{"formula": "tetragonal Ta2Ir2GaSb (tantalum iridium gallium antimonide)", "sg": "I-42d, #122", "case": "T/K = 300", "xc": "DFT-r2SCAN", "lattice heat conductivity [W/m·K]": 19, "isotope-pure lattice thermal conductivity (LTC) [W/m·K]": 19, "lattice thermal conductivity at a grain size of 100 nm [W/m·K]": 10, "thermal diffusivity due to phonons [mm²/s]": 9.2, "constant-volume heat capacity [MJ/(m³ K)]": 2.08, "anharmonic phonon line width in % of frequency (heat-capacity-weighted average)": 0.26}
{"formula": "Pt2VS6", "sg": "P-1", "case": "at 300 K", "xc": "r2SCAN+rVV10", "phononic part of the thermal conductivity for heat flow along the crystallographic a axis [W/m·K]": 0.91, "κL along b [W/m·K]": 3.5, "κ_lat (c axis) [W/m·K]": 2.3}